First-principles data

Fe7Ga (I4/mmm) by r2SCAN → mean Bader basin volume (Fe) 11.7 Å³, mean Bader basin volume (Ga) 13.0 Å³